{"compound": "Y at the Σ9 (114)[1-10] symmetric tilt grain boundary in bcc Mo", "system": "one solute atom per 0.84 nm²", "method": "r²SCAN", "remark": "only its sign was checked against measurements", "Rice-Wang change in cleavage work per impurity atom (negative when embrittling), impurity at its minimum-energy site on either cleaved surface [eV]": -0.74, "change in work of separation per unit area (solute at its most stable site on either fracture surface) [J/m2]": -0.14}
{"compound": "P_Al substitutional defect at the coincidence-site interface of Al3Sc(111) and TiN(111), the latter Ti-terminated", "system": "one solute atom per 0.87 nm², matched at 1:4 surface cells, rotated by 0°, TiN strained by -3.4% and -3.4%", "method": "r²SCAN", "remark": "this method missed its lab check; an idealized interface, with no sites tried inside the TiN; the conductor would break within itself first", "Rice-Wang change in work of separation per solute atom, solute on the Al3Sc fracture surface (negative if embrittling) [eV]": -0.58, "ΔW_sep/A, solute on the Al3Sc fracture surface [J/m2]": -0.11}